First-principles data

According to PBEsol, the neutral chlorine self-interstitial (Cl_i) in Cl6 Hg1 In1 Tl1 [P312] (27-atom supercell) has a total spin magnetic moment of the cell of 1 μ_B and a largest local magnetic moment (spin contribution) of 0.280 μ_B.

At the r2SCAN level, Ga1 Mg1 Ni2 [P4/mmm] shows an average volume per atom of 13 Å^3/atom.

According to MACE-MPA-0 (machine-learned potential), a neutral Al vacancy in AuAl [P4/nmm] (32-atom cell, Al-rich) has a ΔE_f of 0.9 eV.

According to HSE06, V6CoRh [Pm-3] has a bulk modulus B_0 of 247 GPa.

According to MS0, Ge substituting for O (site 3 of 4) in Bi2Al4O9 [Pbam] (1 in 18) (remark: doubtful: it includes the strain energy of another functional's geometry) has a substitution energy E_sub of 9.6 eV.

At the HSE06 level, Ba3 La1 O4 (010) [C2/m] (slab thickness = 7.5 Å) shows a calculated E_gap of 0.0 eV.

According to vdW-DF3-opt1, the (001) surface of Ir2Ni [I4/mmm] (10.8 Å film) has an E_vac − E_F of 5.9 eV.

At the rVV10 level, arsenic substituting for tellurium (As_Te) in magnesium telluride (MgTe) [R-3m] (1 out of 14) shows a substitution energy E_sub of 1.6 eV.

At the PBEsol level, O4 Sb1 Tl1 [Cmmm] shows a lattice parameter along the a axis of 6.853 angstrom, a b of 7.217 angstrom, a unit cell dimension c of 3.237 angstrom, a mass per unit volume of 8.093 g/cm3, an average nearest-neighbor distance ⟨d_NN⟩ of 2.033 angstrom and a shortest interatomic distance d_min of 1.967 angstrom.

At the PBEsol level, the (010) facet of iridium sesquisulfide (Ir2S3) [Pbcn] (slab thickness = 9.0 Å) shows a specific surface energy of 1.5 J m-2.

At the BLYP level, a neutral Ti-on-In antisite in Hf2TiInN [P4/mmm] (30-atom cell, from the pure elements) (remark: doubtful: it includes the strain energy of another functional's geometry) shows a ΔE_f of -0.4 eV.

According to LDA, Ag2 S3 Te1 [Cc] has an average electron effective mass of 0.44 mₑ.